DFT-PBE gives Ga-site Si (Si_Ga) (next to 1 As and 3 P) in Ga₃PAsSb (space group P3m1) (1-in-12 replacement) (remark: doubtful) a net magnetic moment of the simulation cell (spin only) of 0.331 μ_B and a highest spin magnetic moment among all atomic sites of 0.035 μ_B.
DFT-PBEsol predicts that a neutral O-site vacancy (V_O) (site 1 of 4) in HfNbTi₂O₈ (space group Cmm2) (24-atom supercell) has a net magnetic moment of the simulation cell (spin only) of 1.895 μ_B and a highest spin magnetic moment among all atomic sites of 0.371 μ_B.
PBEsol+SOC predicts that Zr substituting for Y in rock-salt YN (space group Fm-3m) (25% Zr) (remark: doubtful) has a net magnetic moment of the simulation cell (spin only) of 0.184 μ_B and a highest spin magnetic moment among all atomic sites of 0.061 μ_B.
DFT-PBEsol gives La-site Mg (Mg_La) in Ba₂LaSbO₆ (space group R3̄) (1-in-4 replacement) (remark: doubtful) a net magnetic moment of the simulation cell (spin only) of 0.081 μ_B and a highest spin magnetic moment among all atomic sites of 0.072 μ_B.
r²SCAN+rVV10 gives a neutral F vacancy in rutile NiF2 (space group P42/mnm) (24-atom cell) a net magnetic moment of the simulation cell (spin only) of 1 μ_B and a highest spin magnetic moment among all atomic sites of 1.698 μ_B.
DFT-PBE gives Te-site I (I_Te) (next to 3 Bi and 3 Sn) in a sheet of SnBiSbTe₄ (1-in-16 replacement) (remark: doubtful) a net magnetic moment of the simulation cell (spin only) of 0.336 μ_B and a highest spin magnetic moment among all atomic sites of 0.013 μ_B.
DFT-PBEsol gives a neutral Ga-site vacancy (V_Ga) (site 2 of 2) in Ga₂AlN₃ (space group P6₃mc) (48-atom supercell) a net magnetic moment of the simulation cell (spin only) of 1 μ_B and a highest spin magnetic moment among all atomic sites of 0.424 μ_B.
DFT (LDA) predicts that a neutral Si-site vacancy (V_Si) (next to 1 Ge and 3 Si) in Ge₅Si₇ (space group R3) (24-atom supercell) (remark: doubtful: the moment doesn't fit the electron count, so bands are partly filled on this k-mesh) has a net magnetic moment of the simulation cell (spin only) of 0.584 μ_B and a highest spin magnetic moment among all atomic sites of 0.061 μ_B.
DFT-PBE predicts that N-site C (C_N) (site 6 of 8) in Ge₃Si₃N₈ (space group Pm) (1-in-16 replacement) has a net magnetic moment of the simulation cell (spin only) of 1 μ_B and a highest spin magnetic moment among all atomic sites of 0.226 μ_B.
r²SCAN+D3(BJ)-ATM gives Mg-site Ag (Ag_Mg) in Mg₂Zn₃O₅ (space group Imm2) (1-in-6 replacement) a net magnetic moment of the simulation cell (spin only) of 1 μ_B and a highest spin magnetic moment among all atomic sites of 0.312 μ_B.
SCAN gives Al-site Mg (Mg_Al) in aluminum nitride (1-in-18 replacement) a net magnetic moment of the simulation cell (spin only) of 0.974 μ_B and a highest spin magnetic moment among all atomic sites of 0.222 μ_B.
DFT-PBEsol predicts that Ge-site In (In_Ge) in GeSi₂O₆ (space group C2) (1-in-4 replacement) has a net magnetic moment of the simulation cell (spin only) of 1 μ_B and a highest spin magnetic moment among all atomic sites of 0.122 μ_B.